PtMo2NbSe8 [P2/m] | rev-vdW-DF2 | DOS within ~0.4 eV of EF: 0.647 states/eV per atom
Pb2ZrCaO6 [F-43m] | GGA-PBEsol (remark: without LO-TO splitting) | ω_max(Γ): 808 1/cm
GaRuCl6 [R-3] | SevenNet-l3i5 (machine-learned potential) | average volume per atom: 21.6 Å³/atom
Ga4In4As6BiSb [Pm] | r²SCAN | DOS within ~0.4 eV of EF: 0.073 states/eV per atom
TaV5 [P-3m1] | PET-OMat-S (machine-learned potential) (remark: without LO-TO splitting) | ω_max(Γ): 249 1/cm
In4NAs3 [P3m1], on the lattice of In4NP3 | AM05 | DOS within ~0.2 eV of EF: 0.084 states/eV per atom
La2S2HF [P-6m2] | rSCAN | direction-averaged hole mass mh (harmonic mean): 1.033 m_e
trizinc diantimonide (Zn3Sb2) [C2/m] | r²SCAN | DOS within ~0.2 eV of EF: 0.026 states/eV per atom